rutile SnO₂ (P4₂/mnm), defect pair of a Zn-for-Sn substitution and a Ga-for-Sn substitution, charge -2, spin 1/2, about Cs symmetry, nucleus: Sn with 6 O at 2.06 to 2.07 Å, 4.82 Å from the atom with the most spin, mean of 2 alike / PBEsol on HSE06 geometries (remark: the isotropic part lacks core polarization) / isotropic ¹¹⁹Sn hyperfine coupling a 17.9 MHz / axial ¹¹⁹Sn hyperfine coupling b (A∥ = a + 2b) -0.41 MHz